First-principles data

r2SCAN + SOC run on Rb₂ZnSnBr₆ (No. 148) finished: valence spin splitting = 0.00 meV, valence spin splitting coefficient α = 0.00 eV Å, conduction spin splitting = 0.00 meV, conduction spin splitting coefficient α = 0.00 eV Å
r2SCAN + SOC run on beta-Be₃N₂ finished: valence spin splitting = 0.00 meV, valence spin splitting coefficient α = 0.00 eV Å, conduction spin splitting = 0.00 meV, conduction spin splitting coefficient α = 0.00 eV Å
r2SCAN + SOC run on Na₃HF₂ (No. 71) finished: valence spin splitting = 0.00 meV, valence spin splitting coefficient α = 0.00 eV Å, conduction spin splitting = 0.00 meV, conduction spin splitting coefficient α = 0.00 eV Å
r2SCAN + SOC run on TlPaI₆ (No. 12) finished: valence spin splitting = 0.00 meV, valence spin splitting coefficient α = 0.00 eV Å, conduction spin splitting = 0.00 meV, conduction spin splitting coefficient α = 0.00 eV Å